Simulation summary

Q: What does r2SCAN meta-GGA give for rhombohedral CaMg3C4N8 [No. 166]?
A: The ΔEf is -0.86 eV per atom.

Q: What does PBEsol+D3 give for SrBaNI [P63mc] (remark: doubtful: it includes the strain energy of another functional's geometry)?
A: The ΔEf is -1.56 eV per atom.

Q: What does HSE06 hybrid DFT give for tetragonal HfAg2 [No. 129]?
A: The ΔEf is -0.05 eV per atom.

Q: What does vdW-DF-cx give for trigonal TiSn3SSe7 [No. 156]?
A: The ΔEf is -0.59 eV per atom.